Simulation summary

1. Al(C2H5)3···CF3 pre-reaction complex for gas-phase abstraction leading to Al(C2H4)(C2H5)2 + CHF3, doublet: ωB97X-D3(BJ) S − S(separated reactants) at 298 K and 1 bar -139.3 J/(mol K), net charge of the first reactant fragment from Hirshfeld population analysis -0.14 e, sum of atomic spin populations over the first reactant 0.03
2. Ti(OH)2Br2···H2O precursor complex on the gas-phase protolysis pathway to Ti(OH)3Br + HBr, singlet: ωB97X-D3(BJ) S − S(separated reactants) at 298 K and 1 bar -144.4 J/(mol K), net charge of the first reactant fragment from Hirshfeld population analysis -0.15 e